First-principles data

orthorhombic AgS2 (#69); HSE06+D3(BJ); density of states within about 0.4 eV of the Fermi level 0.113 states/eV per atom
tetragonal Rh2Pd (#139); HSE; density of states within about 0.4 eV of the Fermi level 1.114 states/eV per atom